Calculated properties

Compound; Space group; Method; Result
ScMgRu4Ga2; P4/mmm; r2SCAN; "number of electrons in occupied 4p states per Ga atom 2.3; centre of gravity of the occupied Ga 4p states with respect to the Fermi energy -3.16 eV"
SrCaFe2As2F2; P4mm; r2SCAN; "number of electrons in occupied 2p states per F atom 5.8; barycentre of the filled part of the F 2p band referenced to the valence band edge Ev -6.81 eV"
IrHCl4; C2/c; r2SCAN+rVV10; "number of electrons in occupied 5d states per Ir atom 7.4; barycentre of the filled part of the Ir 5d band referenced to the valence band edge Ev -2.40 eV; number of electrons in occupied 1s states per H atom 0.5; barycentre of the filled part of the H 1s band referenced to the valence band edge Ev -6.83 eV; number of electrons in occupied 3p states per Cl atom 5.3; barycentre of the filled part of the Cl 3p band referenced to the valence band edge Ev -3.64 eV"
CsAcHfS4; P21/m; r2SCAN+rVV10; "number of electrons in occupied 3p states per S atom 4.7; barycentre of the filled part of the S 3p band referenced to the valence band edge Ev -1.36 eV"
TiNi4Cu; F-43m; r2SCAN; "number of electrons in occupied 3d states per Ti atom 2.9; centre of gravity of the occupied Ti 3d states with respect to the Fermi energy -2.36 eV; number of electrons in occupied 3d states per Ni atom 8.9; centre of gravity of the occupied Ni 3d states with respect to the Fermi energy -2.21 eV; number of electrons in occupied 3d states per Cu atom 9.7; centre of gravity of the occupied Cu 3d states with respect to the Fermi energy -2.86 eV"
C28H22N2Nd2O18; P-1; r2SCAN+rVV10; "number of electrons in occupied 2p states per N atom 3.3; barycentre of the filled part of the N 2p band referenced to the valence band edge Ev -6.87 eV; number of electrons in occupied 1s states per H atom 0.6; barycentre of the filled part of the H 1s band referenced to the valence band edge Ev -6.22 eV; number of electrons in occupied 5d states per Nd atom 1.1; barycentre of the filled part of the Nd 5d band referenced to the valence band edge Ev -4.17 eV"
TlIn5Se8; C2/m; r2SCAN+rVV10; "number of electrons in occupied 6s states per Tl atom 1.9; barycentre of the filled part of the Tl 6s band referenced to the valence band edge Ev -4.67 eV; number of electrons in occupied 6p states per Tl atom 0.8; number of electrons in occupied 5s states per In atom 1.0; barycentre of the filled part of the In 5s band referenced to the valence band edge Ev -5.60 eV; number of electrons in occupied 5p states per In atom 1.6"
ZrTi2Ga; P2/m; r2SCAN; "number of electrons in occupied 4p states per Ga atom 2.5; centre of gravity of the occupied Ga 4p states with respect to the Fermi energy -2.29 eV"
Zr6Pb2O; P4/mnc; r2SCAN; "number of electrons in occupied 4d states per Zr atom 3.1; centre of gravity of the occupied Zr 4d states with respect to the Fermi energy -1.57 eV; number of electrons in occupied 6s states per Pb atom 1.4; centre of gravity of the occupied Pb 6s states with respect to the Fermi energy -9.56 eV; number of electrons in occupied 6p states per Pb atom 3.0; centre of gravity of the occupied Pb 6p states with respect to the Fermi energy -3.03 eV"
PbIn2ThTe4; P2/m; r2SCAN+rVV10; "number of electrons in occupied 6s states per Pb atom 2.0; barycentre of the filled part of the Pb 6s band referenced to the valence band edge Ev -8.14 eV; number of electrons in occupied 6p states per Pb atom 1.8; number of electrons in occupied 5s states per In atom 1.9; barycentre of the filled part of the In 5s band referenced to the valence band edge Ev -3.86 eV; number of electrons in occupied 5p states per In atom 1.1"
Sr2NiGe; R3m; r2SCAN+rVV10; "number of electrons in occupied 3d states per Ni atom 9.0; centre of gravity of the occupied Ni 3d states with respect to the Fermi energy -1.61 eV; number of electrons in occupied 4s states per Ge atom 1.7; centre of gravity of the occupied Ge 4s states with respect to the Fermi energy -8.50 eV; number of electrons in occupied 4p states per Ge atom 3.8; centre of gravity of the occupied Ge 4p states with respect to the Fermi energy -2.32 eV"
BaV2SbO8; P-3; r2SCAN+U; "number of electrons in occupied 5p states per Sb atom 1.0; centre of gravity of the occupied Sb 5p states with respect to the Fermi energy -8.00 eV; number of electrons in occupied 2p states per O atom 4.9; centre of gravity of the occupied O 2p states with respect to the Fermi energy -5.36 eV"
Zn8Si; I4/mmm; r2SCAN; "number of electrons in occupied 3d states per Zn atom 10; centre of gravity of the occupied Zn 3d states with respect to the Fermi energy -7.98 eV; number of electrons in occupied 3p states per Si atom 3.9; centre of gravity of the occupied Si 3p states with respect to the Fermi energy -4.23 eV"
V12WGe3; Pmmm; r2SCAN; "number of electrons in occupied 3d states per V atom 4.0; centre of gravity of the occupied V 3d states with respect to the Fermi energy -1.55 eV; number of electrons in occupied 5d states per W atom 5.1; centre of gravity of the occupied W 5d states with respect to the Fermi energy -2.43 eV; number of electrons in occupied 4s states per Ge atom 1.3; centre of gravity of the occupied Ge 4s states with respect to the Fermi energy -9.64 eV"
NiIrSe4; P2/m; r2SCAN+rVV10; "number of electrons in occupied 3d states per Ni atom 8.6; centre of gravity of the occupied Ni 3d states with respect to the Fermi energy -2.42 eV; number of electrons in occupied 5d states per Ir atom 7.6; centre of gravity of the occupied Ir 5d states with respect to the Fermi energy -2.90 eV; number of electrons in occupied 4p states per Se atom 4.3; centre of gravity of the occupied Se 4p states with respect to the Fermi energy -3.65 eV"
Li3YI6; C2; r2SCAN+rVV10; "number of electrons in occupied 4d states per Y atom 1.8; number of electrons in occupied 5p states per I atom 5.5; barycentre of the filled part of the I 5p band referenced to the valence band edge Ev -1.37 eV"
K2Al(IO3)6; R-3; r2SCAN; "number of electrons in occupied 3p states per K atom 6.0; centre of gravity of the occupied K 3p states with respect to the Fermi energy -10.83 eV; number of electrons in occupied 3p states per Al atom 0.7; centre of gravity of the occupied Al 3p states with respect to the Fermi energy -4.85 eV; number of electrons in occupied 5p states per I atom 2.2; centre of gravity of the occupied I 5p states with respect to the Fermi energy -5.11 eV"
C3H7FeN2O2S; P-1; r2SCAN+rVV10; "number of electrons in occupied 3d states per Fe atom 6.5; barycentre of the filled part of the Fe 3d band referenced to the valence band edge Ev -1.95 eV; number of electrons in occupied 2p states per C atom 3.2; barycentre of the filled part of the C 2p band referenced to the valence band edge Ev -4.89 eV; number of electrons in occupied 2p states per O atom 3.9; barycentre of the filled part of the O 2p band referenced to the valence band edge Ev -6.18 eV"
Cs3PdBr5; P4/mbm; r2SCAN+rVV10; "number of electrons in occupied 5p states per Cs atom 6.0; barycentre of the filled part of the Cs 5p band referenced to the valence band edge Ev -6.92 eV; number of electrons in occupied 4d states per Pd atom 8.9; barycentre of the filled part of the Pd 4d band referenced to the valence band edge Ev -1.49 eV; number of electrons in occupied 4p states per Br atom 5.6; barycentre of the filled part of the Br 4p band referenced to the valence band edge Ev -1.45 eV"
CrIr2Zn2; I4/mmm; r2SCAN; "number of electrons in occupied 3d states per Cr atom 4.9; centre of gravity of the occupied Cr 3d states with respect to the Fermi energy -2.46 eV; number of electrons in occupied 5d states per Ir atom 8.2; centre of gravity of the occupied Ir 5d states with respect to the Fermi energy -3.19 eV; number of electrons in occupied 3d states per Zn atom 10; centre of gravity of the occupied Zn 3d states with respect to the Fermi energy -7.65 eV"
La10Ge3Bi3; P-62m; r2SCAN; "number of electrons in occupied 5d states per La atom 2.1; centre of gravity of the occupied La 5d states with respect to the Fermi energy -1.53 eV; number of electrons in occupied 4f states per La atom 0.1; centre of gravity of the occupied La 4f states with respect to the Fermi energy -1.30 eV; number of electrons in occupied 4s states per Ge atom 1.4; centre of gravity of the occupied Ge 4s states with respect to the Fermi energy -7.70 eV"
Zr6AlSb2; P-62m; r2SCAN; "number of electrons in occupied 4d states per Zr atom 3.1; centre of gravity of the occupied Zr 4d states with respect to the Fermi energy -1.56 eV; number of electrons in occupied 3p states per Al atom 2.4; centre of gravity of the occupied Al 3p states with respect to the Fermi energy -1.88 eV; number of electrons in occupied 5s states per Sb atom 1.5; centre of gravity of the occupied Sb 5s states with respect to the Fermi energy -10.20 eV"
ScZnGe; Pnma; r2SCAN; "number of electrons in occupied 4p states per Ge atom 3.7; centre of gravity of the occupied Ge 4p states with respect to the Fermi energy -3.38 eV"
La2YAg5; I4/mmm; r2SCAN; "number of electrons in occupied 4d states per Ag atom 9.8; centre of gravity of the occupied Ag 4d states with respect to the Fermi energy -5.01 eV"
TbMnGe; Pnma; r2SCAN; "number of electrons in occupied 5d states per Tb atom 2.3; centre of gravity of the occupied Tb 5d states with respect to the Fermi energy -2.27 eV; number of electrons in occupied 3d states per Mn atom 5.5; centre of gravity of the occupied Mn 3d states with respect to the Fermi energy -3.33 eV; number of electrons in occupied 4s states per Ge atom 1.4; centre of gravity of the occupied Ge 4s states with respect to the Fermi energy -9.05 eV"
NdScGe; I4/mmm; r2SCAN; "number of electrons in occupied 5d states per Nd atom 2.2; centre of gravity of the occupied Nd 5d states with respect to the Fermi energy -1.61 eV; number of electrons in occupied 3d states per Sc atom 1.8; centre of gravity of the occupied Sc 3d states with respect to the Fermi energy -1.47 eV; number of electrons in occupied 4s states per Ge atom 1.4; centre of gravity of the occupied Ge 4s states with respect to the Fermi energy -8.27 eV"
CoRh2Ir; Cm; r2SCAN; "number of electrons in occupied 3d states per Co atom 7.6; centre of gravity of the occupied Co 3d states with respect to the Fermi energy -2.74 eV; number of electrons in occupied 4d states per Rh atom 8.2; centre of gravity of the occupied Rh 4d states with respect to the Fermi energy -3.17 eV; number of electrons in occupied 5d states per Ir atom 7.8; centre of gravity of the occupied Ir 5d states with respect to the Fermi energy -3.71 eV"
Na2Mn2OSe2; I4/mmm; r2SCAN; "number of electrons in occupied 3d states per Mn atom 5.3; barycentre of the filled part of the Mn 3d band referenced to the valence band edge Ev -3.26 eV; number of electrons in occupied 2p states per O atom 5.2; barycentre of the filled part of the O 2p band referenced to the valence band edge Ev -4.91 eV; number of electrons in occupied 4p states per Se atom 5.2; barycentre of the filled part of the Se 4p band referenced to the valence band edge Ev -2.93 eV"
Sr2TiSnO6; Fm-3m; r2SCAN; "number of electrons in occupied 2p states per O atom 5.1; barycentre of the filled part of the O 2p band referenced to the valence band edge Ev -2.10 eV"
Tl2PdI2Cl2; Pmm2; r2SCAN+rVV10; "number of electrons in occupied 6s states per Tl atom 2.0; barycentre of the filled part of the Tl 6s band referenced to the valence band edge Ev -3.91 eV; number of electrons in occupied 6p states per Tl atom 0.8; number of electrons in occupied 4d states per Pd atom 9.0; barycentre of the filled part of the Pd 4d band referenced to the valence band edge Ev -2.00 eV; number of electrons in occupied 5p states per I atom 5.1"
K7NbP4; Pmn21; r2SCAN+rVV10; "number of electrons in occupied 3p states per K atom 6.0; barycentre of the filled part of the K 3p band referenced to the valence band edge Ev -14.50 eV; number of electrons in occupied 4d states per Nb atom 4.1; number of electrons in occupied 3p states per P atom 4.4; barycentre of the filled part of the P 3p band referenced to the valence band edge Ev -1.07 eV"
Li2Cd2TeO6; C2/m; r2SCAN; "number of electrons in occupied 2p states per O atom 5.2; barycentre of the filled part of the O 2p band referenced to the valence band edge Ev -2.33 eV"